First-principles data

At the r2SCAN+rVV10 level, P63/mmc Zn(0001) on P42/mnm TiO2(101) (remark: this method failed a lab check: work of separation) shows a work of separation W_sep of 0.78 J/m^2.
At the r²SCAN level, the TaPt2/CdTe(001) interface shows an interfacial energy σ of 1.21 J/m^2.